First-principles data

orthorhombic intermetallic Ba₂Pt₅Ga₄ (space group Fmmm), neutral V_Pt (site 2 of 3), supercell of 33 atoms / PBEsol / density of states within about 0.4 eV of the Fermi level 0.409 states/eV per atom
orthorhombic intermetallic TaW₂Mo (space group Pmmm), neutral V_W (next to 4 Mo and 4 W), supercell of 32 atoms / LAK / density of states within about 0.4 eV of the Fermi level 0.547 states/eV per atom
tetragonal intermetallic Mg₅LaY₂ (space group I4/mmm), neutral La_Y, 40-atom simulation cell, with respect to the elemental phases / LDA (remark: doubtful: it includes the strain energy of another functional's geometry) / defect formation energy 0.02 eV
intermetallic Pd₂In₃, (100) film, ~11 Å thick / HSE06 / computed band gap 0.00 eV